DFT results

DFT-PBEsol gives the strontium niobium iridium oxide Sr2NbIrO6 (space group Fm-3m) (remark: without LO-TO splitting) a maximum zone-center phonon frequency (no LO-TO splitting) of 842 cm^-1.

MACE-MPA-0 (machine-learned potential) gives ordered Cs0.5Na2.5As (space group Immm) (remark: without LO-TO splitting) a maximum zone-center phonon frequency (no LO-TO splitting) of 246 cm^-1.